At the DFT-r2SCAN level, Ba2In7Si [P-4m2] shows a partial DOS of Ba 5d states at EF per eV and Ba atom of 0.17, a partial DOS of In 5s states at EF per eV and In atom of 0.037, a partial DOS of In 5p states at EF per eV and In atom of 0.18 and a partial DOS of Si 3p states at EF per eV and Si atom of 0.33.
At the DFT-r2SCAN level, Fe₂Rh₃Ir₄ [C2/m] shows a partial DOS of Fe 3d states at EF per eV and Fe atom of 0.54, a partial DOS of Rh 4d states at EF per eV and Rh atom of 0.90 and a partial DOS of Ir 5d states at EF per eV and Ir atom of 0.96.
At the DFT-r2SCAN level, Pt₃Cu₄ [Imm2] shows a partial DOS of Pt 5d states at EF per eV and Pt atom of 0.85 and a partial DOS of Cu 3d states at EF per eV and Cu atom of 0.20.
According to DFT-r2SCAN, Mg5Pt6Au [Immm] has a partial DOS of Pt 5d states at EF per eV and Pt atom of 0.22 and a partial DOS of Au 5d states at EF per eV and Au atom of 0.11.
According to DFT-r2SCAN, Ti₆Zn₅Al [Cmmm] has a partial DOS of Ti 3d states at EF per eV and Ti atom of 1.06, a partial DOS of Zn 3d states at EF per eV and Zn atom of 0.015 and a partial DOS of Al 3p states at EF per eV and Al atom of 0.18.
At the DFT-r2SCAN level, Pt₅CuAg₂ [I4/mmm] shows a partial DOS of Pt 5d states at EF per eV and Pt atom of 1.01, a partial DOS of Cu 3d states at EF per eV and Cu atom of 0.22 and a partial DOS of Ag 4d states at EF per eV and Ag atom of 0.10.
At the DFT-r2SCAN level, Cu2AgAu8 [Cmmm] shows a partial DOS of Cu 3d states at EF per eV and Cu atom of 0.10, a partial DOS of Ag 4d states at EF per eV and Ag atom of 0.049 and a partial DOS of Au 5d states at EF per eV and Au atom of 0.067.
At the DFT-r2SCAN level, LaCu2GeN [Cmcm] shows a partial DOS of La 5d states at EF per eV and La atom of 0.16, a partial DOS of La 4f states at EF per eV and La atom of 0.077, a partial DOS of Cu 3d states at EF per eV and Cu atom of 0.20, a partial DOS of Ge 4s states at EF per eV and Ge atom of 0.041, a partial DOS of Ge 4p states at EF per eV and Ge atom of 0.67 and a partial DOS of N 2p states at EF per eV and N atom of 0.25.
At the DFT-r2SCAN level, Pt₄GaAl₃ [R3] shows a partial DOS of Pt 5d states at EF per eV and Pt atom of 0.13, a partial DOS of Ga 4s states at EF per eV and Ga atom of 0.027, a partial DOS of Ga 4p states at EF per eV and Ga atom of 0.15 and a partial DOS of Al 3p states at EF per eV and Al atom of 0.15.
According to DFT-r2SCAN, Y₃Pt₇Ge₂ [Cmmm] has a partial DOS of Y 4d states at EF per eV and Y atom of 0.44, a partial DOS of Pt 5d states at EF per eV and Pt atom of 0.22, a partial DOS of Ge 4s states at EF per eV and Ge atom of 0.039 and a partial DOS of Ge 4p states at EF per eV and Ge atom of 0.31.
According to DFT-r2SCAN, ScMgZn [P6̄2m] has a partial DOS of Sc 3d states at EF per eV and Sc atom of 1.08 and a partial DOS of Zn 3d states at EF per eV and Zn atom of 0.009.
According to DFT-r2SCAN, Sc2Ir5Ge [Pbam] has a partial DOS of Sc 3d states at EF per eV and Sc atom of 0.13, a partial DOS of Ir 5d states at EF per eV and Ir atom of 0.25, a partial DOS of Ge 4s states at EF per eV and Ge atom of 0.018 and a partial DOS of Ge 4p states at EF per eV and Ge atom of 0.13.